DFT results

We ran r2SCAN+rVV10 on Zn_Al in Ni₇Al [Fm3̄m, no. 225] (on 1 of 4 sublattice sites) and found that its substitution energy is 1.1 eV.

When the (1 0 0) face of RbKBi₂O₄ [C2, no. 5] (9.8-Å-thick slab) is calculated with DFT-PBEsol, the electron affinity is 3.1 eV.

We ran DFT-HSE06 on neutral V_Al (next to 4 Al, 2 Cu, 6 Ni and 2 Ti) in TiNi₂CuAl₂ [Amm2, no. 38] (supercell size: 24 atoms, reference: pure elements) (remark: doubtful: it includes the strain energy of another functional's geometry) and found that its formation energy is 1.8 eV.

We ran HSE12 on the (110) surface of WPd4Au [Pmmm] (6.8 Å film) and found that its work function is 5.0 eV.

When PdNiSb₄ [P2₁/c, no. 14] is calculated with DFT-PBEsol, the formation energy is -0.3 eV/atom.

When ScSnF₅ [C2/c, no. 15] is calculated with HISS, the theoretical widest gap near the Fermi level is 5.500 eV and the theoretical gap between filled and empty levels is 5.500 eV.

When Ga3AlAs3Sb [R3m] is calculated with DFT-HSE06, the theoretical widest gap near the Fermi level is 0.412 eV and the theoretical gap between filled and empty levels is 0.412 eV.

When the (100) surface of GdAu2Si2 [I4/mmm] (8.5 Å film) is calculated with HSE12s, the work function is 4.4 eV.

When Sc5In3N8 [Fmm2] is calculated with DFT-r2SCAN, the lattice constant a is 6.464 Å, the lattice constant b is 9.118 Å and the lattice constant c is 12.87 Å.

We ran MACE-MPA-0 (machine-learned potential) on Co2MoSi3 [R3m] and found that its bulk modulus is 185 GPa.

When neutral V_Ni in PtNi₂B [Cmcm, no. 63] (supercell size: 24 atoms, reference: pure elements) is calculated with DFT-r2SCAN, the formation energy is 1.0 eV.

When Pd₄Ga₃Sn [R3, no. 146] is calculated with DFT-r2SCAN, the volume is 16 Å³/atom.